CeAuSb2(1 0 0) (P4/nmm), film thickness 8.8 Å by PBEsol => surface energy γ 1.0 J/m^2
YAlN2 (R-3m), point defect Hg_{Y}, on 1 of 7 sublattice sites by LDA (remark: doubtful) => total spin moment m_s of the cell 0.000 μB, largest local magnetic moment (spin contribution) 0.000 μB
corundum-type rhodium sesquioxide(0001), film thickness 9.4 Å by HSE06 => theoretical minimum direct band gap 1.944 eV [measured: bulk Rh2O3 (III, Pbca): band gap = 1.2 eV]
Li4Cd2SnGeS8 (Pm) by PET-OMAD-S (machine-learned potential) => isotropic shear modulus μ (Hill approximation) 15.71 GPa, Hill Young's modulus E_H 41.60 GPa, highest Γ-point phonon frequency of the simulation cell 403.7 cm^-1, Poisson's ratio (Hill) 0.324, longitudinal sound speed in the polycrystalline material 4.238 km s⁻¹, transverse wave speed c_T in a polycrystalline solid 2.161 km s⁻¹
PtSeTe (P3m1) by PBE => cell length a 3.950 angstrom, cell length c 5.226 angstrom, mass density 9.446 g/cm³, mean nearest-neighbour distance 2.627 angstrom, shortest nearest-neighbor distance 2.605 angstrom
RuWO5 (Pmma), point defect Ta_{W}, on 1 of 4 sublattice sites by PBE => density of electronic states g(E) within roughly 0.4 eV on either side of the Fermi level 0.217 states/eV per atom
In2NP (R3m), point defect V_{In}^× (next to 4 P), 32-atom simulation cell by LDA (remark: doubtful) => total spin moment m_s of the cell 0.450 μB, largest local magnetic moment (spin contribution) 0.124 μB
RuCoSi2 (P21) by PBEsol => heat of formation -0.7 eV per atom
Ge3N4 (I-43d), neutral F interstitial, 28-atom cell, N-rich by rSCAN (remark: doubtful: it includes the strain energy of another functional's geometry) => ΔE_f 0.7 eV
Li2CdPd (Fm-3m) by PBE => density of electronic states g(E) within roughly 0.4 eV on either side of the Fermi level 0.277 states/eV per atom
SnGeS4 (P2/m) by PBE+D3(BJ) => average volume per atom 21 Å³ per atom
Si3C(11-20) (P3m1), film thickness 6.7 Å by Tersoff (force field) => surface energy γ 0.9 J/m^2
zeta′-Au5Sn by PBEsol (remark: doubtful: the k-mesh, or the interpolation on it, may be too coarse) => density of electronic states g(E) within roughly 0.4 eV on either side of the Fermi level 0.259 states/eV per atom
SiGe (P-6m2) by r2SCAN => average volume per atom 21 Å³ per atom
Sc4InN5 (R-3m), neutral N vacancy (site 1 of 3), 30-atom cell, from the pure elements by r2SCAN+rVV10 (remark: doubtful: it includes the strain energy of another functional's geometry) => ΔE_f 4.3 eV
Sc2Y2AlN5 (R3m), point defect V_{Sc}^× (site 1 of 2), supercell size: 30 atoms, reference: pure elements by PBEsol => ΔE_f 9.9 eV
Bi2Sb2Se3STe2 (Pm) by PET-MAD-S 1.6+D3(BJ) (machine-learned potential) => isotropic shear modulus μ (Hill approximation) 18.36 GPa, Hill Young's modulus E_H 46.98 GPa, highest Γ-point phonon frequency of the simulation cell 232.3 cm^-1, mixing enthalpy with respect to P2/m BiSbSe2Te and P2/m BiSbS2Te 1.536 meV atom⁻¹, Poisson's ratio (Hill) 0.279
Hf2NbZr3Zn6 (Cmm2) by PBE => density of electronic states g(E) within roughly 0.4 eV on either side of the Fermi level 0.689 states/eV per atom, mixing enthalpy with respect to P4mm HfZrZn2 and P4mm NbZrZn2 0.613 meV atom⁻¹
L10 NiZn(1 1 0) (P4/mmm), film thickness 5.8 Å by vdW-DF2 (remark: doubtful: it includes the strain energy of another functional's geometry) => surface energy γ 1.4 J/m^2
zinc-blende germanium carbide by PBE => compression modulus 177 GPa
SnSi5(11-20) (P3m1), 6.0 Å thick hydrogen-passivated film by PBE => ionization potential 4.9 eV
Hf2VTiSi4 (Pm), point defect Sc_{V}, on 1 of 4 sublattice sites by PBEsol => density of electronic states g(E) within roughly 0.4 eV on either side of the Fermi level 0.435 states/eV per atom
RuFeCl6 (R3), free-standing 2D crystal, thickness of 2 layers by PBE (remark: doubtful) => magnetic moment 0.8 μ_B/atom
molybdenum tetraboride (MoB4) (Immm), point defect F_{i}^×, 25-atom supercell, B-rich conditions by PET-MAD-S 1.6 (machine-learned potential) => ΔE_f 1.9 eV
Yb4SeS3 (Pm-3m) by r2SCAN+rVV10 => reciprocal of the direction-averaged inverse hole effective mass 0.396 mₑ
CdMg3SeTeS2 (Pmm2) by PET-MAD-S 1.6 (machine-learned potential) => transverse wave speed c_T in a polycrystalline solid 2.257 km s⁻¹, Debye temperature from elastic constants 252.5 K
AlGa3P4 (P-43m), point defect Sn_{Ga}, on 1 of 12 sublattice sites by r2SCAN => cell length a 5.483 angstrom, mean distance between the dopant and its 4 nearest neighbours 2.524 angstrom, per-atom volume change ΔV/V_0 1.308 %
CdZnO2 (Pmm2), under +1% of biaxial strain in the (100) plane (on the ordered crystal's own axes) by PBEsol+D3(BJ) => theoretical HOMO-LUMO energy gap ΔE_HL 0.000 eV
HfZrGe2O8 (I-4m2), point defect Sb_{Ge} (site 1 of 2), on 1 of 6 sublattice sites by LAK => largest local magnetic moment (spin contribution) 0.202 μB
PbSnS2 (Amm2) by LDA => average volume per atom 23 Å³ per atom
chalcopyrite AIS(1 1 0) (I-42d), film thickness 8.4 Å by LDA => surface energy γ 0.5 J/m^2
Pd4Ni2Si3(0 1 0) (Amm2), film thickness 15.9 Å by PBEsol => mean nearest-neighbour distance 2.346 angstrom, geometric slab thickness excluding atomic radii 14.67 angstrom, shortest nearest-neighbor distance 2.271 angstrom